DFT results

## Bi3In3Na2(01-12) surface in P3m1, no. 156
GGA-PBEsol results
surface energy: 0.3 J/m2

## PtNi2CoFe2(102) surface in P4/mmm, no. 123
r²SCAN results
surface energy: 2.2 J/m2

## YNi2Pd4 in Cmmm, (001) surface
GGA-PBEsol results
surface energy: 1.9 J/m2

## Cu2YBaO5(101) surface in P4/mmm, no. 123
r²SCAN results
surface energy: 1.1 J/m2